First-principles data

gas-phase dissociative ionization e⁻ + IrMeCl3 → IrCl3 + CH3⁺ + 2 e⁻ / CCSD(T)//ωB97X-D3(BJ) (remark: not checked against measurements) / 0 K thermochemical threshold energy: 12.07 eV
Al13Ba7 (No. 164), after r2SCAN structural relaxation / HSE06 / ρλ along the a axis at constant λ: 26.5 ×10⁻¹⁶ Ω m² / ρλ along the c axis at constant λ: 87.2 ×10⁻¹⁶ Ω m² / ρλ (constant λ, from direction-averaged σ): 34.5 ×10⁻¹⁶ Ω m²
rutile GeO2, H interstitial defect (H_i) / DD-RSH-CAM + a hydrogenic model with r2SCAN's band mass (remark: the host's gap may be too wide; this method missed its lab check) / (+/0) CTL above the VBM: 5.21 eV / (+/0) CTL below the CBM: 0.02 eV
D022 Pd3Ta (No. 139), single-crystalline, (001) top surface, I ∥ [100], specularity parameter p = 0 at all surfaces / r2SCAN + a Boltzmann size-effect model (remark: not checked against measurements; its bulk resistivity comes from a calculation that missed its lab check) / 295 K resistivity of a square nanowire, 5 nm × 5 nm cross-section: 27.8 μΩ·cm / 295 K resistivity of a square nanowire, 10 nm × 10 nm cross-section: 19.1 μΩ·cm / 295 K resistivity of a square nanowire, 20 nm × 20 nm cross-section: 14.2 μΩ·cm
isolated Ag atom on a suspended pristine 1T-PtS2 monolayer / RPBE on r2SCAN+rVV10 geometries (remark: the same calculation in r2SCAN+rVV10 missed its lab check; the highest hop lies on one face, not in the crossing) / transition-state energy for penetration relative to the free atom: 2.35 eV
dual cation-doped m-Hf0.5Zr0.5O2 (P21/c) with Y on 12.5% and Ge on 6.25% of cation sites and charge-compensating vacancies on 3.12% of O sites, cell and ions relaxed to zero stress, single Hf13Zr13Y4Ge2O62 SQS cell / r2SCAN (remark: not checked against measurements) / orientationally averaged ε_∞: 4.51
rutile SnO2 (P42/mnm), vacancy of O next to a vacancy of Sn, charge -2, atom: Sn with 6 O at 1.94 to 2.16 Å, 3.0 Å from the defect / r2SCAN / ground-state q_Bader(Sn): 2.57 e / Bader charge difference Δq of Sn (defective minus pristine crystal): -0.01 e
Ta (No. 229), isolated [110] wire in vacuum, 1.09 nm in diameter,, periodic cell containing 24 atoms / r2SCAN (remark: magnetic here, unlike the bulk, perhaps spuriously; functionals differ widely on its moments) / highest atom-resolved magnetic moment: 0.48 μB / minimum atomic magnetic moment m_min (negative when opposite to the largest moment): -0.48 μB / Σμ_i over all atoms in the 24-atom cell: 0.00 μB